DFT results

| formula | symmetry | method | result |
|---|---|---|---|
| SnP7 | No. 147 | DFT (r2SCAN) | density 2.62 g/cm³; cohesive energy 3.34 eV/atom |
| infinite-layer CaCuO2 | - | DFT (r2SCAN) | energy of formation -1.99 eV per atom |